First-principles data

alpha-Al2O3 (R-3c, No. 167), Cd dopant on an Al site (Cd_Al), in its lowest form at each charge; r²SCAN (remark: not checked against measurements); transition level above valence band (+1/0): 0.52 eV; pressure coefficient of the transition level's height above the valence band (+1/0): 2 meV/GPa; pressure coefficient of the transition level's depth below the conduction band (+1/0): 48 meV/GPa
one Rh atom adsorbed on 4% biaxially tensile-strained free-standing monolayer h-BN with a single B vacancy, where it lands, in a periodic sheet of 71 atoms; r²SCAN+rVV10; highest filled level relative to the vacuum (on the atom's side): -5.34 eV; lowest empty level relative to the vacuum (on the atom's side): -3.22 eV
reaction Al(CH3CH(CH2)CH3)3* → Al(CH3CH(CH2)CH3)2* + CH3CH(CH2)CH3* on Al-terminated θ-CuAl2(001) precovered with 1.1 acac per nm², 1.83 nm² cell, acac: acetylacetonate; harmonic transition-state theory on r²SCAN+rVV10//rev-vdW-DF2 (remark: the same calculation in rev-vdW-DF2 missed its lab check on clean surfaces' barriers; the barrier may be too high, as the path starts above the reactants' lowest state; the layer rearranges into a higher form than its reference, and a lower one may exist; may be too fast, as any rise to the separated fragments isn't counted); log10 of the reaction probability per collision from the gas (300 °C, if the layer doesn't block it): 0.0
gaseous CF3COMe, name: 1,1,1-trifluoroacetone; binary-encounter-Bethe (BEB) theory on Hartree-Fock orbitals with an ωB97M-V threshold; peak total electron-impact ionization cross section: 9.30 Å²
GaN, Re dopant on a Ga site (Re_Ga), net spin 2 μB at charge +2 and 1 μB at charge +1; r²SCAN (remark: such values missed their lab check); emission width at 0 K (hole capture at charge +1): 0.36 eV
fivefold-coordinated site on the α-AlF3 (01-12) surface, reaction Al* + 3 F* + 3 HI(g) → Al vacancy + AlI3(g) + 3 HF(g) at a top Al atom (originally bonded to 5 F), 1.92 nm² cell; rev-vdW-DF2//r²SCAN+rVV10 (remark: r2SCAN+rVV10 missed its lab check on which materials etch); overall reaction energy per atom removed: 5.77 eV
NiAl (Pm-3m, No. 221), [001]-oriented step edge on the (110) face, unreconstructed, one layer high, from the vicinal (320) surface with terraces 10.1 Å wide, lowest-energy edge termination in PBEsol at midway chemical potentials, whose least coordinated atom is Al with 8 neighbours, with 0.5 more Al atoms per period than the crystal and its terraces would have; PBEsol; lowering of the step energy by relaxation (per period): 61 meV; number of missing neighbours per period (within 2.98 Å, beyond the terraces'): 2; step period: 2.86 Å; step height: 2.02 Å
silicon (100) surface, initially bare with p(2×2) buckled dimers, with 13.5 × 10¹⁴ H atoms/cm² adsorbed, reaction H(g) → H(surface), 1.18 nm² cell; r²SCAN+rVV10 (remark: this method missed its lab check on metals; a rebuilt layer, which a real surface needn't reach); mean reaction energy (from zero up to this coverage): -2.89 eV
Y-substituted AlN in the layered hexagonal phase, kept flat, with Y at 16.7% cation-site occupancy, clamped to the wurtzite phase's (0001) plane at +3% biaxial strain, one quasi-random Al40Y8N48 cell; LDA (remark: not checked against measurements); energy relative to the wurtzite film: 183.6 meV per formula unit
gas-phase protolysis Rh(acac)3 + CH3OH → Rh(CH3O)(acac)2 + Hacac, Hacac: acetylacetone (enol), acac: acetylacetonate; r²SCAN-D4//ωB97X-D3(BJ) (remark: the same calculation in ωB97M-V missed its lab check on activation energies; the saddle lies below the separated products); activation enthalpy at 298 K (from separated reactants, singlet path): 64.2 kJ/mol
alpha-CaF2, S dopant on a F site (S_F); DD-RSH-CAM (remark: this method missed its lab check on levels); emission width at 300 K (hole capture at charge -1): 0.74 eV
a-In–Ga–Zn–O with cation ratio In:Ga:Zn = 1:1:2, O atom (bonded to 1 Ga and 2 Zn; 3.81 Å from the defect) at an O vacancy holding two H (charge 0; as two H on metals; the missing O was bonded to 2 In and 2 Zn; nearest metals Zn at 2.1 Å, Zn at 2.2 Å, In at 2.2 Å, In at 2.5 Å and Zn at 3.5 Å); r²SCAN (remark: not checked against measurements; a learned potential made the glass; with the core hole its sign may differ); initial-state O 1s binding-energy shift (relative to its element's mean in the defect-free film): -0.28 eV; initial-state O 1s binding-energy shift (relative to the same atom without the defect): -0.11 eV